Q: What does GGA-PBEsol give for P substituting for Si in 3C-SiC in F-43m (1 in 16)?
A: The substitutional energy is 1.25 eV.

Task: estimate the GGA-PBEsol result for a bromine atom occupying a chlorine lattice site (BrCl) in zinc blende copper(I) chloride in F-43m (substituted fraction x = 1/16).
Answer: substitutional energy 0.20 eV

Task: estimate the GGA-PBEsol result for a cadmium atom occupying a sodium lattice site (CdNa) in orthorhombic NaIO₂F₂ in Cmcm (substituted fraction x = 1/4) (remark: doubtful).
Answer: substitutional energy 3.19 eV

Q: What does GGA-PBE give for a sodium atom occupying a hafnium lattice site (NaHf) in trigonal hafnium tantalum niobium carbide (HfTaNbC₃) in P3m1 (substituted fraction x = 1/4)?
A: The substitutional energy is 4.92 eV.

Q: What does MACE-MPA-0 (machine-learned potential) give for a germanium atom occupying a silicon lattice site (GeSi) in orthorhombic NiTiSi (substituted fraction x = 1/8)?
A: The substitutional energy is 0.50 eV.

Q: What does GGA-PBEsol give for a gallium atom occupying a silicon lattice site (GaSi) (site 1 of 2) in orthorhombic ordered Ge₀.₂₅Si₀.₇₅O₂ in Cmmm (substituted fraction x = 1/6)?
A: The substitutional energy is 4.47 eV.

Q: What does GGA-PBE give for a niobium atom occupying a zirconium lattice site (NbZr) (4-fold site) in tetragonal Zr₃GeO₈ in I-42m (substituted fraction x = 1/6)?
A: The substitutional energy is 3.25 eV.

Q: What does LDA give for B substituting for Si in SiO2 in I-4 (1 in 12) (remark: doubtful: it includes the strain energy of another functional's geometry)?
A: The substitutional energy is 3.52 eV.

Q: What does LDA give for a gallium atom occupying a silicon lattice site (GaSi) (site 1 of 5) in tetragonal ordered Sn₀.₀₆₂₅Ge₀.₀₆₂₅Si₀.₈₇₅ in P-42m (substituted fraction x = 1/28) (remark: doubtful: it includes the strain energy of another functional's geometry)?
A: The substitutional energy is 0.47 eV.

Q: What does MACE-MPA-0 (machine-learned potential) give for a tin atom occupying an antimony lattice site (SnSb) in trigonal calcium zinc antimonide (CaZn₂Sb₂) in P-3m1 (substituted fraction x = 1/12)?
A: The substitutional energy is 0.77 eV.

Task: estimate the GGA-PBE result for a manganese atom occupying a silver lattice site (MnAg) in rock salt silver chloride (substituted fraction x = 1/16) (remark: doubtful: it includes the strain energy of another functional's geometry).
Answer: substitutional energy 0.07 eV

Task: estimate the WC result for an antimony atom occupying a molybdenum lattice site (SbMo) (site 2 of 2) in hexagonal molybdenum mononitride (MoN) in P6₃/mmc (substituted fraction x = 1/16) (remark: doubtful: it includes the strain energy of another functional's geometry).
Answer: substitutional energy 4.88 eV

Q: What does GGA-PBE give for an aluminum atom occupying a germanium lattice site (AlGe) (site 1 of 3) in monoclinic ordered Ge₁.₅Si₁.₅N₄ in Cc (substituted fraction x = 1/6)?
A: The substitutional energy is -1.21 eV.

Q: What does MACE-MPA-0 (machine-learned potential) give for a germanium atom occupying an arsenic lattice site (GeAs) (site 1 of 3) in monoclinic Nb₆As₅P in C2 (substituted fraction x = 1/15)?
A: The substitutional energy is 0.64 eV.

Q: What does MACE-MPA-0 (machine-learned potential) give for a niobium atom occupying a zirconium lattice site (NbZr) (site 2 of 2) in orthorhombic ordered Hf₀.₅Zr₀.₅H₂ in Imma (substituted fraction x = 1/4) (remark: doubtful: it relaxed to a cell whose proportions differ from the given one's by over 8%)?
A: The substitutional energy is 1.11 eV.

Q: What does PET-MAD-S 1.6 (machine-learned potential) give for phosphorus at a substitutional site (PSi) in diamond cubic silicon (substituted fraction x = 1/54)?
A: The substitutional energy is -0.10 eV.

Task: estimate the r2SCAN+D3(BJ)-ATM result for a silicon atom occupying an arsenic lattice site (SiAs) (site 1 of 4) in monoclinic ordered GaP₀.₂As₀.₈ in Cm (substituted fraction x = 1/20) (remark: doubtful).
Answer: substitutional energy 1.57 eV

Task: estimate the LDA result for an antimony atom occupying a germanium lattice site (SbGe) (next to 3 Ge and 1 Si) in triclinic Ge₇Si₅ in P1 (substituted fraction x = 1/21) (remark: doubtful: it includes the strain energy of another functional's geometry).
Answer: substitutional energy 0.97 eV

Q: What does r2SCAN+SOC give for Sb substituting for Nb in TaNbC2 in P-6m2 (1 in 8) (remark: doubtful: it includes the strain energy of another functional's geometry)?
A: The substitutional energy is 5.76 eV.

Q: What does GGA-PBEsol give for a tin atom occupying an indium lattice site (SnIn) (site 2 of 3) in orthorhombic AlIn₅As₄P₂ in Pmm2 (substituted fraction x = 1/10) (remark: doubtful)?
A: The substitutional energy is 0.74 eV.

Task: estimate the r2SCAN+rVV10 result for Zn substituting for Pt (next to 5 Ge, 4 Ni and 1 Si) in Pt2Ni2SiGe3 in Pm (1 in 8) (remark: doubtful: it includes the strain energy of another functional's geometry).
Answer: substitutional energy 1.96 eV

Q: What does GGA-PBE give for a gallium atom occupying a silicon lattice site (GaSi) in orthorhombic WNbCSi in Pmm2 (substituted fraction x = 1/8) (remark: doubtful: it includes the strain energy of another functional's geometry)?
A: The substitutional energy is 0.32 eV.

Task: estimate the r²SCAN result for a carbon atom occupying a phosphorus lattice site (CP) in pyrite-type silicon diphosphide in Pa-3 (substituted fraction x = 1/16) (remark: doubtful: it includes the strain energy of another functional's geometry).
Answer: substitutional energy 2.04 eV

Task: estimate the PW91 result for a zirconium atom occupying a tantalum lattice site (ZrTa) in monoclinic tantalum niobium oxide (TaNbO₅) in Pm (substituted fraction x = 1/4) (remark: doubtful: it includes the strain energy of another functional's geometry).
Answer: substitutional energy 0.65 eV

Task: estimate the GGA-PBEsol result for a tin atom occupying a titanium lattice site (SnTi) in hexagonal titanium molybdenum nitride (TiMoN₂) in P-6m2 (substituted fraction x = 1/9).
Answer: substitutional energy 5.65 eV

Q: What does GGA-PBE give for a nitrogen atom occupying an oxygen lattice site (NO) (site 6 of 6) in monoclinic ordered In₀.₅Ga₁.₅O₃ in Cm (substituted fraction x = 1/18)?
A: The substitutional energy is 4.43 eV.

Q: What does GGA-PBE give for Hf substituting for Mn in MnB2 in P6/mmm (1 in 8) (remark: doubtful: it includes the strain energy of another functional's geometry)?
A: The substitutional energy is -0.79 eV.

Q: What does PET-OMat-S (machine-learned potential) give for P substituting for C in C in Fd-3m (1 in 54)?
A: The substitutional energy is 2.63 eV.

Task: estimate the PBE+D3 result for a tin atom occupying an antimony lattice site (SnSb) (next to 3 Al and 1 In) in rhombohedral ordered In₀.₅Al₀.₅Sb in R3m (substituted fraction x = 1/14) (remark: doubtful: it includes the strain energy of another functional's geometry).
Answer: substitutional energy 0.86 eV

Task: estimate the revPBE result for Sn substituting for B in In2BAs3 in P3m1 (under +3% of biaxial strain in the (0001) plane (on the ordered crystal's own axes), 1 in 4) (remark: doubtful: it includes the strain energy of another functional's geometry).
Answer: substitutional energy -2.35 eV

Task: estimate the GGA-PBE result for a phosphorus atom occupying an oxygen lattice site (PO) (site 1 of 4) in orthorhombic ordered Sn₀.₇₅Ge₀.₂₅O₂ in Pmmm (substituted fraction x = 1/16).
Answer: substitutional energy 5.41 eV

Task: estimate the GGA-PBEsol result for a gallium atom occupying a titanium lattice site (GaTi) in tetragonal strontium hafnium titanium oxide (Sr₂HfTiO₆) in I4/m (substituted fraction x = 1/4).
Answer: substitutional energy 5.94 eV